First-principles data

compound & system & method & substitution energy [eV] \\
\hline
chalcopyrite CGSe & silver on the copper site, 1/8 substitution & MACE-MPA-0 (machine-learned potential) & 0.3 \\